Computed values

* Fe₂Nb₄O₁₃ (iron niobium oxide) (space group Cmmm): r²SCAN V/N 13.1 Å³ per atom
* Hg₃Cd₄Te₆I₂ (space group P3m1): r²SCAN V/N 36.7 Å³ per atom